CuHf3 (P4/mmm) was studied in r2SCAN, where its cell volume per atom equals 19 Å³ per atom.
AlIn2N3 (Cm) was studied in r2SCAN, where its mh* (harmonic average over directions) equals 0.370 mₑ.
Within LDA, TaHfSe4 (P-3m1) is found to have an electronic density of states near the Fermi level (within about 0.2 eV) of 0.422 states/eV per atom.
Within PBEsol, Bi2AlGa (Fdd2) is found to have a reflectivity at 589 nm of 40.00 %, a n at 589 nm of 3.542, an extinction coefficient κ (λ = 589 nm) of 1.728, a n at 193 nm of 0.671 and an extinction coefficient κ (λ = 193 nm) of 1.997.